First-principles data

crystal; case; theory; remark; result
surface decomposition of AlHI2* to AlI2* + H* on the Al termination of Al3Ta(110); -; RPBE//rev-vdW-DF2; the top lies below the separated reactants or products; "activation barrier relative to the adsorbed reactant 0.55 eV; transition-state energy referenced to the vapor-phase reactant -1.17 eV"
trivalent Si center back-bonded to two Si atoms and one O atom near the interface of Si(001)/SiO2/Hf0.5Zr0.5O2; 0.5 Å above the lower Si(001)/SiO2 interface, in the Si, interface 4; HISS; "one site in one model; the same calculation in HSE06 failed its lab check"; disproportionation energy U_eff for 2 D^q → D^(q+1) + D^(q−1), q = 0 1.09 eV
otherwise H-terminated Si(001)-(2×1); reaction SiH3Cl(g) → SiH3* + Cl* (dissociative adsorption) at neighbouring atoms of two dimers in one row (bare Si and bare Si), 2.36 nm² supercell; r2SCAN+rVV10; -; "change in activation energy on including ZPE, with the adsorbed state as the initial state -0.02 eV; zero-point correction to E_TS, with the separated reactants as the zero of energy 0.00 eV; ZPE(adsorbed state before reaction) − ZPE(separated reactants) 0.02 eV; zero-point energy correction to the reaction energy from the separated reactants to the product 0.02 eV"
SiO2/4H-SiC (polar faces, model 4); "Si atom (bonded to 4 C at 1.88 to 1.98 Å; 0.7 Å into the 4H-SiC from the interface at the Si face (0001) of 4H-SiC) in a stack"; HSE06 ΔSCF; "atoms' shifts narrowly missed their lab check; one small model of the interface; the frozen core made Si's shifts 12% too large in test molecules"; Si 2p binding energy shift relative to the average inside the 4H-SiC 0.04 eV